Simulation summary

β-Si$_3$N$_4$(0001) surface terminated with 6.0 NH$_2$ and 6.0 NH per nm², band of the umbrella of CH3 bonded to Si (2 modes per cell) at the reacting site after the step N-H* + SiMe3(NMe2) → N-SiMe2(NMe2)* + CH4, simulation cell of 1.5 nm² | r²SCAN+rVV10 (remark: not checked against measurements; the product may have lower forms) | I$_{IR}$ per cell (E ⊥ surface): 46 km/mol
α-cristobalite SiO$_2$(101) with a single-silanol density of 4.9 nm⁻², band of the torsion of OH bonded to Si (mixed with the bend of OH bonded to Hf; 2 modes per cell) at the reacting site after the step Hf-O-H* + SiCl4 → Hf-O-SiCl3* + HCl (earlier: HfCl4 binds at O-H and loses Cl as HCl, then H2O replaces the grafted group's Cl with OH, releasing HCl (three times)), simulation cell of 1.6 nm² | PBEsol (remark: not checked against measurements; a dipole slope is far from the other methods'; the product may have lower forms) | I$_{IR}$ per cell (E ⊥ surface): 34 km/mol
α-Al$_2$O$_3$(0001) (hydroxylated, bridging OH: 15.3 nm⁻²), band of the Mo-F stretch of F bonded to Mo (2 modes per cell) at the reacting site before the step O-MoF5* + H2O → O-MoF4(OH)* + HF (earlier: MoF6 binds at O-H and loses F as HF), simulation cell of 1.4 nm² | PBEsol (remark: not checked against measurements; rough, from few k-points) | sum of the two in-plane components of the infrared intensity per cell: 290 km/mol
bare monoclinic HfO$_2$ (-111) slab, band of the skeletal bend at Hf bonded to three Cl and two O (mixed with the antisymmetric Hf-O stretch of O bonded to three Hf; skeletal bend at Hf bonded to Cl and six O; the higher in wavenumber of 2 such; one mode per cell) at the reacting site after the step HfCl4 → HfCl3* + Cl*, simulation cell of 1.3 nm² | r²SCAN+rVV10 (remark: not checked against measurements; the product may have lower forms; less sure, as it couples to atoms that were held) | I$_{IR}$ per cell (E ⊥ surface): 32 km/mol
H-passivated Si(111) surface with one H bonded to each top-layer Si, band of the rock of CH3 bonded to Si (mixed with the antisymmetric Si-C stretch of CH3 bonded to Si; the 3rd highest in wavenumber of 3 such; 3 modes per cell) at the reacting site after the step Si-H* + SiMe3(NMe2) → Si-SiMe3* + HNMe2, simulation cell of 1.2 nm² | PBEsol (remark: not checked against measurements; the product may have lower forms) | I$_{IR}$ per cell (E ⊥ surface): 0.0 km/mol
AlN(10-10) surface with each top-layer Al capped by one NH$_2$ and each top-layer N by one H, band of the rock of NH2 bonded to Al (6 modes per cell), simulation cell of 0.9 nm² | PBEsol (remark: not checked against measurements) | I$_{IR}$ per cell (E ⊥ surface): 85 km/mol
adsorbate-free Cu(111), band of the skeletal bend at CH bonded to two C (mixed with the skeletal bend at CH bonded to two C and Cu; skeletal bend at C bonded to two C and N; the 5th highest in wavenumber of 5 such; one mode per cell) at the reacting site after the step aniline → NHPh* + H* (aniline dissociates at a bond to H), simulation cell of 0.9 nm² | r²SCAN+rVV10 (remark: not checked against measurements; the product may have lower forms) | I$_{IR}$ per cell (E ⊥ surface): 0.1 km/mol
Si0.5Ge0.5(100)-(2×1), with one H on each dimer atom, band of the Si-H stretch of SiH bonded to three Ge (one mode per cell) at the reacting site before the step Si-H* + SiMe3(NMe2) → Si-SiMe3* + HNMe2, 1.2 nm² cell | r²SCAN+rVV10 (remark: not checked against measurements; this method's intensities are noisy on Si and Ge, and weak ones by twofold or more; one random arrangement of the alloy) | I$_{IR}$ per cell (E ⊥ surface): 20 km/mol